formula, symmetry, method, mean separation ⟨d⟩ between niobium and its 2 closest neighbors [Å]
Ta2NbGaN, Cmc21, DFT (r2SCAN), 2.234
Nb3V2Tl, "Cmmm, orthorhombic", DFT (r2SCAN), 2.648